Computed values

Compound  Space group  Case  Functional  Remark  Result
VNbTaN3  P3m1  -  DFT (PBE)  -  density of states N(E) averaged over approximately E_F ± 0.2 eV 0.127 states/eV per atom
Sn  Pm-3m  -  revPBE+SOC  -  density of states N(E) averaged over approximately E_F ± 0.2 eV 0.557 states/eV per atom; average Fermi velocity 13.07 10⁵ m/s
Ti2HfCN2  Imm2  -1% uniaxial strain along [100]  DFT (PBEsol)  -  density of states N(E) averaged over approximately E_F ± 0.2 eV 0.355 states/eV per atom; energy relative to the unstrained structure 1.435 meV/atom; uniaxial stress σ (positive in tension) -4.547 GPa
Zr4CdAlC2  P-6m2  +1.5% biaxial strain in the (0001) plane, other dimensions held  DFT (PBE)  -  density of states N(E) averaged over approximately E_F ± 0.2 eV 0.598 states/eV per atom; energy relative to the unstrained structure 6.743 meV/atom; avg. in-plane stress (+ = tension) 4.351 GPa
PdPt2Co3  P4/mmm  uniaxially strained by -0.8% along [110]  DFT (PBEsol)  -  density of states N(E) averaged over approximately E_F ± 0.2 eV 1.128 states/eV per atom; spin polarisation in the vicinity of the Fermi level -67.72 %; maximum local spin moment 1.847 Bohr magnetons; uniaxial stress σ (positive in tension) -1.680 GPa
VScSiGe  Pmc21  (100) biaxial strain, ε = -0.8%  rVV10  -  density of states N(E) averaged over approximately E_F ± 0.2 eV 0.389 states/eV per atom
ordered Si0.5Ge0.3Sn0.2  R3m  -  DFT (PBE)  -  density of states N(E) averaged over approximately E_F ± 0.2 eV 0.074 states/eV per atom
CSi3  R3m  -  GFN1-xTB (tight binding)  -  density of states N(E) averaged over approximately E_F ± 0.2 eV 0.104 states/eV per atom
ReW7  C2/m  -  DFT (PBEsol)  -  density of states N(E) averaged over approximately E_F ± 0.2 eV 0.599 states/eV per atom
VTe2  -  ultrathin sheet, lattice fixed to that of MoTe2  DFT-LDA  doubtful  density of states N(E) averaged over approximately E_F ± 0.2 eV 0.729 states/eV per atom; spin polarisation in the vicinity of the Fermi level -0.88 %
NbSi3C3Sn  P3m1  -  rev-vdW-DF2  -  density of states N(E) averaged over approximately E_F ± 0.2 eV 0.459 states/eV per atom
IrRuO4  Cmmm  (100) biaxial strain, ε = -0.75%  DFT (PBEsol)  -  density of states N(E) averaged over approximately E_F ± 0.2 eV 0.463 states/eV per atom; energy relative to the unstrained structure 2.834 meV/atom; avg. in-plane stress (+ = tension) -5.516 GPa